Calculated properties

When interstitial hydrogen diffusion in C54 TiSi2 [No. 70] (path: the lowest for long-range travel along one line) is calculated with r2SCAN (remark: not checked against measurements), the migration energy is 0.39 eV.

We ran r²SCAN + Kubo-Greenwood on PBEsol geometries on a random distribution of interstitial hydrogen in cubic Ir [No. 225] (mean over directions with stationary atoms, 12.0 defects for every 100 sites of the host lattice) (remark: not checked against measurements; spin-orbit coupling, which is left out, would probably raise it) and found that its residual (zero-temperature) resistivity is 2.6 μΩ·cm and its ρ_res/c (c = defect concentration) is 0.22 μΩ cm per % of sites.